DFT results

We ran PBEsol on polar orthorhombic (Pca21) ZrO2 with Sc on 3.12% of the cation sites and Cl on 1.56% of the anion sites (stress-free, one quasi-random Zr31ScO63Cl cell, uniform polarization reversal with the polar and spacer layers swapping roles) (remark: not checked against measurements) and found that its ΔE(reversed − initial), same dopant site occupancy is 28.1 meV per formula unit and its spontaneous polarisation along c, taken as half the switched charge is 50.9 μC/cm².
We ran r²SCAN+rVV10 on polar orthorhombic (Pca21) HfO2 with Sr on 3.12% of the cation sites and Ta on 6.25% of the cation sites (stress-free boundary conditions, one quasirandom Hf29Ta2SrO64 simulation cell, whole-cell polarization switching that swaps polar and spacer layers) (remark: not checked against measurements) and found that its ΔE(reversed − initial), same dopant site occupancy is -0.2 meV per formula unit and its spontaneous polarisation along c, taken as half the switched charge is 53.9 μC/cm².
We ran r²SCAN+rVV10 on polar orthorhombic (Pca21) ZrO2 with Zn on 3.12% of the cation sites and compensating vacancies on 1.56% of the O sites ((001) film at +2% biaxial strain, one quasi-random Zr31ZnO63 cell, uniform polarization reversal with the polar and spacer layers swapping roles) (remark: not checked against measurements) and found that its ΔE(reversed − initial), same dopant site occupancy is 11.7 meV per formula unit and its spontaneous polarisation along c, taken as half the switched charge is 41.3 μC/cm².
When polar orthorhombic (Pca21) HfO2 with Y on 12.5% of the cation sites and Mo on 6.25% of the cation sites (stress-free boundary conditions, one quasirandom Hf26Y4Mo2O64 simulation cell, whole-cell polarization switching that swaps polar and spacer layers) is calculated with r²SCAN+rVV10 (remark: not checked against measurements), the ΔE(reversed − initial), same dopant site occupancy is 8.5 meV per formula unit and the spontaneous polarisation along c, taken as half the switched charge is 48.0 μC/cm².